DFT results

Compound & Space group & System & Method & Result \\
\hline
TiNbSe4 & P2/m & -2% biaxial strain in the (001) plane & HSE06+D3(BJ) & V/N 19.4 A^3/atom \\
rhombohedral PbSi7 & R3 & - & PET-OMAD-S (machine-learned potential) & V/N 19.6 A^3/atom \\
tetragonal Li3PTe4 & I-42m & - & r2SCAN & theoretical density 3.917 g cm⁻³; avg. NN distance r_NN 2.591 Å; a-axis lattice constant 6.525 Å; ⟨d_NN⟩ (Te site, 4-fold coordination) 2.708 Å \\
tetragonal BaMn2PAs & I4mm & - & SevenNet-0 (machine-learned potential) & B_0 58 GPa \\